Formula, Space group, Theory, Result
Tl2SrNpBr8, P2/m, r2SCAN+rVV10, closest Np–Br contact distance 2.71 Å; closest Sr–Br contact distance 2.98 Å; closest Tl–Br contact distance 3.09 Å
La2MgMoO6, P-1, r2SCAN+U shifted to the HSE06 gap, calculated absorption onset energy minus bandgap 1.67 eV; lowest photon energy with direct absorption coefficient α_dir ≥ 10 μm⁻¹ 3.58 eV; direct absorption coefficient at 589 nm 0.91 per μm; η_max of an ideal 0.5 μm thick solar cell (direct transitions only) 7.8 %